Q: What does r2SCAN give for Rb3Cu4F12 in I4mm?
A: The ρ_calc is 4.70 g/cm³, the energy relative to competing phases is 96 meV/atom, the atomization energy per atom is 3.65 eV/atom and the D(EF) is 0.10 per eV per atom.